Computed values

When Zr5AlPb2 (I4/mcm) is calculated with DFT-HSE06, the DOS within ~0.4 eV of EF is 0.714 states/eV per atom.

When pyrite-type PdAs2 is calculated with WC, the DOS within ~0.4 eV of EF is 0.267 states/eV per atom.

We ran SG4 on a tantalum substitutional on tungsten (site 5 of 5) in W5MoN6 (P3m1) (site fraction 1/20) and found that its DOS within ~0.4 eV of EF is 0.670 states/eV per atom.

We ran SCAN+rVV10 on FeMnAl2 (P4/mmm) and found that its DOS within ~0.4 eV of EF is 0.801 states/eV per atom, its electron spin polarization in an energy window around EF is -43.96 % and its max. atomic spin moment ms is 3.079 Bohr magnetons.

When a neutral cobalt-on-gallium antisite defect in Sc4Co3Ga (P4/mmm) (supercell of 32 atoms) is calculated with BEEF-vdW, the DOS within ~0.4 eV of EF is 0.538 states/eV per atom, the electron spin polarization in an energy window around EF is 13.81 %, the net spin magnetic moment per cell is 3.712 Bohr magnetons and the max. atomic spin moment ms is 0.921 Bohr magnetons.

We ran SCAN on NbSn2PtTe2Se6 (P-1) and found that its DOS within ~0.4 eV of EF is 0.363 states/eV per atom.

We ran DFT-PBEsol on a neutral vacancy on the carbon sublattice (next to 1 Ta and 5 Ti) in TaTi3C4 (Cmmm) (supercell of 48 atoms) and found that its DOS within ~0.4 eV of EF is 0.241 states/eV per atom.

We ran SCAN on Sr2Rh4Ga3Sn (P-4m2) and found that its DOS within ~0.4 eV of EF is 0.440 states/eV per atom.

When a neutral vacancy on the zirconium sublattice in Hf5ZrN6 (R32) (supercell of 48 atoms) is calculated with r²SCAN+SOC, the DOS within ~0.4 eV of EF is 0.236 states/eV per atom.

We ran DFT-r2SCAN on a neutral vacancy on the palladium sublattice (4-fold site) in SrPd2GaSi (P4/nmm) (supercell of 40 atoms) and found that its DOS within ~0.4 eV of EF is 0.527 states/eV per atom.

When Ti2NbZn (P4/mmm) is calculated with N12, the DOS within ~0.4 eV of EF is 1.094 states/eV per atom.

We ran DFT-r2SCAN on Ti2PdSi2 (C2/m) and found that its DOS within ~0.4 eV of EF is 0.575 states/eV per atom.